DFT results

monoclinic In4B2P3As3 (space group Cm, no. 8) by PBEsol -> E_form -0.01 eV atom⁻¹
tetragonal Y2Sc2InN5 (space group I4/mmm, no. 139) by LDA (remark: doubtful: it includes the strain energy of another functional's geometry) -> E_form -1.71 eV atom⁻¹
monoclinic Bi4Sb4S6TeSe5 (space group Pm, no. 6) by r2SCAN+D3(BJ) -> E_form -0.36 eV atom⁻¹
orthorhombic Ta5NbC6 (space group Pmmm, no. 47) by vdW-DF2 -> E_form -0.62 eV atom⁻¹
α-quartz SiO2 (space group P3221) by rSCAN (remark: doubtful: it includes the strain energy of another functional's geometry) -> E_form -3.07 eV atom⁻¹; vs measured: formation enthalpy -3.14 eV/atom (α quartz, 298 K)
β-PtI2 by PBEsol -> E_form -0.35 eV atom⁻¹; vs measured: PtI2 (phase not stated): formation enthalpy -16.7 kJ/mol (298 K)
rhombohedral PrAlO3 (space group R-3c, no. 167) by MACE-MPA-0 (machine-learned potential) -> E_form -3.40 eV atom⁻¹
cubic NbW3C4 (space group Pm-3m, no. 221) by PET-MAD-S 1.6 (machine-learned potential) -> E_form 0.02 eV atom⁻¹